r²SCAN ΔSCF predicts that an In atom (neighbours O at 2.06, 2.09, 2.12 and 2.22 Å; H at 1.82 Å; nearest metal In at 3.20 Å; 1.82 Å from the defect) at an O vacancy holding two H (charge 0; as one H on metal and a hydroxyl; the missing O was bonded to 3 In; nearest metals In at 2.0 Å, In at 2.1 Å, In at 2.3 Å, Zn at 3.0 Å and Zn at 3.2 Å) in amorphous InGaZnO4 (a-InGaZnO4) (remark: not checked against measurements; a learned potential made the glass; it may ionize in a larger cell; includes a lasting rearrangement of the glass) has a ΔBE(In 3d) relative to the In mean in the defect-free film of -0.09 eV.